First-principles data

InLaO3 (R-3c, rhombohedral) (+1% uniaxial strain along [0001]) was studied in MACE-MPA-0 (machine-learned potential), where its ΔE vs. the undeformed cell equals 0.653 meV per atom and its uniaxial stress (tension positive) equals 1.448 GPa.
zinc-blende AlP (F-43m, cubic) (at 6 GPa) was studied in GW (G₀W₀@PBE), where its computed minimum vertical band gap equals 4.525 eV. Experimentally, AlP (zincblende, F-43m) at ambient pressure has a smallest direct gap of 3.63 eV (at zone centre, extrapolated to 0 K).
Within LDA, Rb3HI2 (P4/mmm) is found to have a hole effective mass (harmonic mean over directions) of 2.678 m_0.
CuBS2 (I-42d) (+1% biaxial strain in the (001) plane) was studied in LDA, where its ΔE vs. the undeformed cell equals 1.655 meV per atom and its avg. in-plane stress (+ = tension) equals 1.934 GPa.